Calculated properties

compound	case	functional	remark	result
one added water molecule (whole or as two hydroxyls) in amorphous InGaZnO4 (cooled at 3 K/ps)	at a site beside a void where it rests at charge 0 as two hydroxyls, with O bonded to Zn at 2.17 Å, In at 2.21 Å, Ga at 2.31 Å, and O bonded to Ga at 1.99 Å, In at 2.15 Å	HISS	a learned potential made the glass; not checked against measurements, and a related check on crystals missed; one site in one model	energy as two hydroxyls less that as the whole molecule -0.44 eV
OH-terminated SiO2(101) (α-cristobalite, single silanols, 4.9 OH nm⁻²)	etch step (*O)2SiF2 + PF3(g) → (*O)SiF3 + *OPF2 (PF3 breaking the Si-O back bond; once the site has reacted with 1 HF), 1.63 nm² surface cell	r2SCAN+rVV10	not checked against measurements	adsorption energy before reaction (negative if bound) -0.31 eV; reaction energy (from the separated reactants to the product) 0.29 eV; reaction energy (from the separated reactants to the product, at the best site found) 0.00 eV